Simulation summary

Calculations on an I atom (bonded to Ti, and to Si of the surface) of intact adsorbed TiI4 on bare (010) surface of NiSi (space group Pnma, b < a and b < c) (coverage = 0.89/nm2) with r2SCAN ΔSCF on r2SCAN+rVV10 geometries (remark: not checked against measurements; the thin slab distorts; the surface is metastable, as it has a lower form; partly dissociated, with a bond stretched by over 18%; at best metastable, as a reacted form is lower) yield a core-level I 3d5/2 binding-energy shift (relative to I bonded to Ti in gaseous titanium tetraiodide, after adding the adsorbate-free surface's work function) of -2.25 eV, an initial-state part of the I 3d5/2 shift (relative to I bonded to Ti in gaseous titanium tetraiodide, after adding the adsorbate-free surface's work function) of 0.14 eV and a final-state (screening) part of the I 3d5/2 shift (relative to I bonded to Ti in gaseous titanium tetraiodide, after adding the adsorbate-free surface's work function) of -2.39 eV.